r²SCAN gives Y₃Rh₉Sn₃P₂ in P6̄2m a minimum Rh–P interatomic distance of 2.39 Å, a minimum Rh–Sn interatomic distance of 2.71 Å and a minimum Y–Rh interatomic distance of 2.87 Å.